Formula & Symmetry & Functional & Mean density of states in a window of roughly ±0.4 eV centred on EF [states/eV per atom] \\
\hline
Ti4AlBi & C2/m & revTPSS & 0.896 \\
hexagonal Mo1 Nb1 Pt6 & P6̄m2, No. 187 & AM05 & 0.679 \\